monoclinic HfO2 (P21/c), C on O's site next to Sc on Hf's site, charge 0, spin 1/2, on the O site with 3 Hf at a mean 2.08 Å, about C1 symmetry, nucleus: Sc with 6 O at 2.11 to 2.22 Å and 1 C at 2.29 Å, part of the defect, 2.29 Å from the atom with the most spin by DD-PBE0 on HSE06 geometries (remark: transition-metal guests' couplings missed their lab check) => a_iso(⁴⁵Sc) 8.96 MHz, axial anisotropic part b of the scandium-45 hyperfine tensor (A∥ = a + 2b) 3.06 MHz
hexagonal La₂O₃ (P3̄m1), scandium-on-lanthanum substitution (Sc(La)), charge +1, spin 1/2, about Cs symmetry, nucleus: Sc with 4 O at 1.99 to 2.02 Å, part of the defect, 3.15 Å from the atom with the most spin by PBEsol on HSE06 geometries (remark: transition-metal guests' couplings missed their lab check) => a_iso(⁴⁵Sc) -3.05 MHz, axial anisotropic part b of the scandium-45 hyperfine tensor (A∥ = a + 2b) -0.47 MHz
HfZrO4 (Pc), N on O's site next to Sc on Hf's site, polar orthorhombic phase, Hf and Zr in alternate (001) planes, charge +3, spin 1/2, on the O site with 2 Hf and 1 Zr at a mean 2.11 Å, about C1 symmetry, nucleus: Sc with 6 O at 1.96 to 2.25 Å and 1 N at 2.29 Å, part of the defect, 2.29 Å from the atom with the most spin by HSE06 hybrid DFT (remark: transition-metal guests' couplings missed their lab check) => a_iso(⁴⁵Sc) -17.8 MHz, axial anisotropic part b of the scandium-45 hyperfine tensor (A∥ = a + 2b) 3.26 MHz
wurtzite AlN (P63mc), Ge on Al's site next to Sc on Al's site, charge 0, spin 1/2, about C1 symmetry, nucleus: Sc with 4 N at 2.05 to 2.10 Å, part of the defect, 2.86 Å from the atom with the most spin by PBEsol on HSE06 geometries (remark: transition-metal guests' couplings missed their lab check; this charge is never the stable one) => a_iso(⁴⁵Sc) 22.6 MHz, axial anisotropic part b of the scandium-45 hyperfine tensor (A∥ = a + 2b) 19.6 MHz
monoclinic ZrO₂, pair made of a scandium-on-zirconium substitution and a nitrogen-on-oxygen substitution (Sc(Zr)–N(O)), charge -1, spin 1/2, on the O site with 4 Zr at a mean 2.21 Å, about C1 symmetry, nucleus: Sc with 6 O at 2.03 to 2.26 Å and 1 N at 2.56 Å, part of the defect, 2.56 Å from the atom with the most spin by r2SCAN on HSE06 geometries (remark: transition-metal guests' couplings missed their lab check; this charge is never the stable one) => a_iso(⁴⁵Sc) -1.42 MHz, axial anisotropic part b of the scandium-45 hyperfine tensor (A∥ = a + 2b) 5.61 MHz
4H-SiC (P63mc), Sc on Si's site next to a vacancy of C, 4H polytype, charge 0, spin 1/2, on the hexagonal site of C and the quasi-cubic site of Si, about Cs symmetry, nucleus: Sc with 4 C at 2.13 to 2.91 Å, part of the defect, 2.84 Å from the atom with the most spin by DD-PBE0 on HSE06 geometries (remark: transition-metal guests' couplings missed their lab check) => a_iso(⁴⁵Sc) 7.54 MHz, axial anisotropic part b of the scandium-45 hyperfine tensor (A∥ = a + 2b) 13.0 MHz